DFT results

bare RuO2(110), ordered monolayer of the alcohol C12H26O (R-OH → RO* + H*, R = dodecyl, H* on a surface anion), 2.55 molecules per nm², 1 per cell by r2SCAN+rVV10 on rev-vdW-DF2 geometries (remark: this kind of calculation missed its lab check; r2SCAN+rVV10's magnetism here may be an artefact; such changes were mostly too negative; without spin, though the layer may be magnetic) -> ΔΦ -0.75 eV
bare Ti(0001) substrate, ordered monolayer of the thiol C6H6S (R-SH → RS* + ½ H2, R = phenyl), 3.85 molecules per nm², 2 per cell by r2SCAN+rVV10 on rev-vdW-DF2 geometries (remark: this kind of calculation missed its lab check; r2SCAN+rVV10's magnetism here may be an artefact; such changes were mostly too negative; a ring has leant over, and binds through its carbons; a packing with broken molecules is lower, so the layer may not last; without spin, though the layer may be magnetic) -> ΔΦ -1.71 eV
clean wz-ZnO(10-10) surface, ordered monolayer of the thiol C2H6S (R-SH → RS* + H*, R = ethyl, H* on a surface anion), 3.98 molecules per nm², 2 per cell by r2SCAN+rVV10 on rev-vdW-DF2 geometries (remark: this kind of calculation missed its lab check; such changes were mostly too negative) -> surface-dipole contribution to the work function change on coating (vacuum-level step, no band bending) -0.59 eV
bare CoSi2(111), ending in a Si-Co-Si trilayer, ordered monolayer of the phosphonic acid C6H7O3P (R-PO(OH)2 → RPO3H* + ½ H2, R = phenyl), 4.1 molecules per nm², 2 per cell by r2SCAN+rVV10 on rev-vdW-DF2 geometries (remark: this kind of calculation missed its lab check; such changes were mostly too negative; a proton has passed between the heads, so the equation gives their average form; includes a rearrangement of the surface) -> ΔΦ -3.02 eV
bare Ag(111) substrate, ordered monolayer of the amine C4H11N (R-NH2 → RNH2*, R = butyl), 5.56 molecules per nm², 2 per cell by r2SCAN+rVV10 on rev-vdW-DF2 geometries (remark: this kind of calculation missed its lab check; such changes were mostly too negative; not every molecule is bonded to the surface) -> ΔΦ -1.83 eV
uncoated GaN(10-10) substrate, ordered monolayer of the phosphonic acid C7H9O3P (R-PO(OH)2 → RPO3H* + H*, R = benzyl, H* on a surface anion), 3.04 molecules per nm², 1 per cell by r2SCAN+rVV10 on rev-vdW-DF2 geometries (remark: this kind of calculation missed its lab check; such changes were mostly too negative; protons moved, so the layer isn't quite the equation's product) -> surface-dipole contribution to the work function change on coating (vacuum-level step, no band bending) 0.80 eV
bare tetragonal SrTiO3(001), SrO-ended, ordered monolayer of the sulfonic acid C4H10O3S (R-SO3H → RSO3* + H*, R = butyl, H* on a surface anion), 4.95 molecules per nm², 3 per cell by optB88-vdW on rev-vdW-DF2 geometries (remark: this kind of calculation missed its lab check; such changes were mostly too negative) -> surface-dipole contribution to the work function change on coating (vacuum-level step, no band bending) 1.97 eV
uncoated NiAl(110) substrate, ordered monolayer of the carboxylic acid C11H5F17O2 (R-COOH → RCOO* + ½ H2, R = 1H,1H,2H,2H-perfluorodecyl), 2.47 molecules per nm², 2 per cell by optB88-vdW on rev-vdW-DF2 geometries (remark: this kind of calculation missed its lab check; such changes were mostly too negative; noisy by about 0.05 eV) -> ΔΦ -0.25 eV